First-principles data

At the LAK on r2SCAN geometries level, an O atom (bonded to 1 Ga and 2 Zn at 1.82 to 1.93 Å) in amorphous gallium-zinc oxide (1:1 Ga:Zn) (defect-free quenched configuration #5) (remark: such values missed their lab check; a learned potential made the glass; the sign means little, as η is near 1) shows an oxygen-17 quadrupolar coupling C_Q of -3.64 MHz. According to r2SCAN+rVV10, the band of the Si-F stretch of F bonded to Si (mixed with the antisymmetric Si-N stretch of NH bonded to two Si; motion of the slab's own bonds; 9 modes per cell) on β-Si3N4(0001) with 6.0 F and 6.0 NH per nm² (slab model with a cell area of 1.5 nm²) (remark: not checked against measurements) has an infrared band strength per cell for out-of-plane polarisation of 280 km/mol. At the r2SCAN ΔSCF level, the nearest metal to an H on metal at interstitial H (charge -1) in amorphous In-Ga oxide (In:Ga = 1:2) (remark: not checked against measurements; a learned potential made the glass; without the cell's charged background, about 0.2 eV higher per unit of positive charge; some sites include a lasting rearrangement of the glass; most sites probably have a lower form) shows a ΔEB(In 3d) relative to the In average in the defect-free film (minimum of 10 In sites) of -0.69 eV, a XPS binding-energy shift of In 3d from the indium average in the defect-free film (highest value among 10 sites where the probed atom is In) of 0.29 eV, a chemical shift of the In 3d binding energy with respect to its average in the defect-free film, averaged over the 3 In atoms bound to 4 O and 1 H of -0.01 eV and a chemical shift of the In 3d binding energy with respect to its average in the defect-free film, averaged over the 6 In atoms bound to 5 O and 1 H of -0.19 eV. According to r²SCAN, an O atom (bonded to 3 Ga; 2.54 Å from the defect) at interstitial H (charge +1; as a hydroxyl; nearest metals Zn at 2.3 Å, Ga at 2.4 Å, Zn at 2.8 Å, Ga at 3.0 Å and Ga at 3.1 Å) in amorphous gallium-zinc oxide (2:1 Ga:Zn) (remark: not checked against measurements; a learned potential made the glass; without the cell's charged background, about 0.2 eV higher per unit of positive charge; with the core hole its sign may differ) has an initial-state oxygen 1s core-electron binding energy minus its mean value in the film without defects of 0.43 eV and a defect-induced initial-state shift in the O 1s binding energy of the same atom of 0.18 eV. According to HSE06, extra O atom at an interstitial site near the amorphous HfO2/amorphous InGaZnO4 interface (1.1 Å inside amorphous InGaZnO4 from interface 1, 1×Hf + 1×O + 1×Zn bonding in charge state +2, 2×In + 1×Zn in charge state -2) (remark: one site in one model; the defect moves or rebonds away from this site) has a spin-only total magnetic moment of the supercell, charge state -1 of 1 μ_B, a minimum bond length at the O atom (O–Zn bond), charge state -1 of 1.990 Å, an IAO partial charge on O (charge state -1) of -0.63 e and a largest Hirshfeld-projected spin on any one atom, an O atom, charge state -1 of 0.75 μ_B. According to PBEsol on r2SCAN geometries, vacancy-mediated nickel diffusion in orthorhombic ZrSi2 (Cmcm) (substitutional on the Si site, bound to V_Si, lattice parameters c < a < b) (remark: the same calculation in r2SCAN missed its lab check) has an activation energy of diffusion at a fixed vacancy concentration of 1.31 eV. According to RPBE + harmonic transition-state theory on rescaled r2SCAN geometries and vibrations, an additional N atom in a-TiN (avg. over cells, w/o tunneling) (remark: not checked against measurements; a most stable site has a host atom moved to another place, and a lower one may have been missed; exchange with the host's own atoms wasn't searched, and may be easier; for H in metallic glasses such barriers are mostly above the measured ones; a learned potential made the glass; may be off by several orders of magnitude) has a base-10 logarithm of the diffusivity in m²/s at 25 °C of -61.5, a base-10 logarithm of the diffusivity in m²/s at 100 °C of -50.5 and a base-10 logarithm of the diffusivity in m²/s at 400 °C of -30.8. According to DD-PBE0, interstitial oxygen in amorphous InGaZnO4 quenched at 270 K/ps (at a site where it rests at charge 0 as a peroxide ion, with O bonded to Zn at 2.00 Å, In at 2.07 Å, Ga at 2.30 Å, and O bonded to Ga at 1.95 Å, In at 2.31 Å, In at 2.56 Å) (remark: a learned potential made the glass; not checked against measurements, and a related check on crystals missed; a single hole may be bound too weakly; one site in one model; includes a lasting rearrangement of the glass) has an effective U of the defect of -0.49 eV. At the r2SCAN + defect scattering theory level, interstitial C next to a vacancy of Lu in Al3Lu (Pm-3m) (remark: not checked against measurements) shows a Δρ0/c in the dilute limit of 21.9 μΩ cm per at.%. According to rev-vdW-DF2, CH3 adsorbed on Al-terminated γ-TiAl(110) precovered with 4.4 N(CH3)2 per nm² (periodic surface cell of 1.37 square nanometres) has a net charge of the adsorbed species by Bader analysis of -0.74 e, a work function change upon adsorption, ΔΦ of 0.15 eV and a highest harmonic vibrational frequency of the adsorbate of 3071 cm⁻¹. According to r2SCAN+rVV10 on r2SCAN geometries, the recoil ejection of H2O from the surface of reconstructed amorphous SiO2 with free OH, plus 2.8 HCl per nm² (0 K, 1.45 nm² cell, kick of H2O as one unit along the outward surface normal, not covalently bound, O 0.83 Å beneath the topmost atom) (remark: not checked against measurements; a learned potential made the glass) has a frozen-geometry removal energy E_rem of neutral H2O of 1.10 eV. According to transition-state theory on r2SCAN+rVV10, a single Pt adatom at a B step (with a triangular microfacet) of Au(111) (remark: this method missed its lab check on barriers; the adatom is metastable, as it's lower once it enters or rearranges the surface; the prefactor is assumed, and may be tenfold off) has an exchange rate per path for step descent at 25 °C of 1.5e+09 s⁻¹, an exchange rate per path for step descent at 100 °C of 6.1e+09 s⁻¹, an exchange rate per path for step descent at 250 °C of 3e+10 s⁻¹ and an exchange rate per path for step descent at 400 °C of 7.2e+10 s⁻¹. According to rev-vdW-DF2, CHCHCHC on Ir(111) with 3.9 preadsorbed N atoms per nm² (periodic surface cell of 1.03 square nanometres) has a net charge of the adsorbed species by Bader analysis of -0.46 e, a work function change upon adsorption, ΔΦ of -0.74 eV and a highest harmonic vibrational frequency of the adsorbate of 3079 cm⁻¹. At the optB86b-vdW on r2SCAN geometries level, Au on Al's site in Ru2Al3 (I4/mmm) (the lowest of the inequivalent sites, rich limits set by the pure elements or spontaneous vacancies, ignoring other compounds) (remark: not checked against measurements) shows a dissolution energy of Au from bulk Au (Ru-rich) of 0.94 eV and a dissolution energy of Au from bulk Au (Al-rich) of 2.05 eV. At the r²SCAN level, the V_N–B complex in hexagonal AlTi2N (P63/mmc) (relative to the defect-free crystal, B adjacent to 6 Ti, B2H6 as B source and H2 as by-product, pure N as reservoir for the removed N) (remark: not checked against measurements) shows a heat of solution without zero-point correction of 3.10 eV and a ZPE-corrected solution energy of 2.78 eV. According to LDA, strontium and tungsten co-doped tetragonal-phase HfO2 (P42/nmc), at 6.25% and 6.25% of cation sites, respectively (zero external stress, random alloy modelled by one Hf28Sr2W2O64 SQS) (remark: not checked against measurements; the tetragonal cell is distorted, and is tetragonal only on average) has a calculated energy band gap (counting any defect levels) of 2.69 eV.